First-principles data

1. C<sub>30</sub>H<sub>36</sub>Br<sub>2</sub>N<sub>2</sub>O<sub>4</sub> (P-1), at a pressure of 1.5 GPa: vdW-DF2 (remark: doubtful) hole effective mass m<sub>h</sub>* harmonically averaged over directions 2.397 m₀
2. RbKPb<sub>2</sub>Sb<sub>2</sub> (P3m1): DFT (r2SCAN) hole effective mass m<sub>h</sub>* harmonically averaged over directions 0.328 m₀
3. CsNaTa<sub>2</sub>O<sub>6</sub> (Amm2): DFT (LDA) (remark: doubtful) hole effective mass m<sub>h</sub>* harmonically averaged over directions 1.703 m₀
4. In<sub>2</sub>SnI<sub>4</sub> (C2/m): DFT-PBEsol hole effective mass m<sub>h</sub>* harmonically averaged over directions 0.619 m₀
5. InGaSe2 (P3m1): rev-vdW-DF2 (remark: doubtful: the gap is so narrow that the bands may be inverted) hole effective mass m<sub>h</sub>* harmonically averaged over directions 0.080 m₀
6. KBa<sub>2</sub>BiO<sub>5</sub> (Immm), under biaxial strain of -1.5% in the (010) plane, other dimensions fixed: hybrid DFT (HSE06) (remark: doubtful) hole effective mass m<sub>h</sub>* harmonically averaged over directions 1.829 m₀
7. post-aragonite CaCO<sub>3</sub>, at a pressure of 6 GPa: AM05 hole effective mass m<sub>h</sub>* harmonically averaged over directions 1.338 m₀
8. CS2 (Cmce), at 4 GPa: rVV10 (remark: doubtful) hole effective mass m<sub>h</sub>* harmonically averaged over directions 0.753 m₀
9. GdOH (R-3m), +3% (0001) biaxial strain: DFT (r2SCAN) hole effective mass m<sub>h</sub>* harmonically averaged over directions 0.810 m₀, largest single-site spin moment (m<sub>max</sub>) 6.754 μB, strain energy E<sub>s</sub> 16.64 meV atom⁻¹, average in-plane stress (tensile positive) 6.641 GPa
10. Y<sub>2</sub>SeO<sub>5</sub> (Aem2): r²SCAN+D3(BJ) hole effective mass m<sub>h</sub>* harmonically averaged over directions 1.974 m₀
11. cubic Rb<sub>2</sub>KYF<sub>6</sub>: DFT (LDA) (remark: doubtful) hole effective mass m<sub>h</sub>* harmonically averaged over directions 5.861 m₀
12. alpha-CF4 (C2/c), at 2 GPa: rVV10 (remark: doubtful) hole effective mass m<sub>h</sub>* harmonically averaged over directions 6.213 m₀
13. CsTaI<sub>6</sub> (C2/m): DFT (r2SCAN) hole effective mass m<sub>h</sub>* harmonically averaged over directions 0.712 m₀
14. InGaZnO<sub>4</sub> (R3m), under biaxial strain of +3% in the (11-20) plane, other dimensions fixed: DFT (r2SCAN) (remark: doubtful) hole effective mass m<sub>h</sub>* harmonically averaged over directions 1.169 m₀
15. MgBe<sub>3</sub>Ge<sub>4</sub>P<sub>8</sub> (C2), -2.25% (001) biaxial strain: DFT-PBEsol hole effective mass m<sub>h</sub>* harmonically averaged over directions 0.312 m₀, average in-plane stress (tensile positive) -4.198 GPa
16. NaFeAlH<sub>6</sub> (P312), -0.75% (0001) biaxial strain: WC (remark: doubtful) hole effective mass m<sub>h</sub>* harmonically averaged over directions 6.038 m₀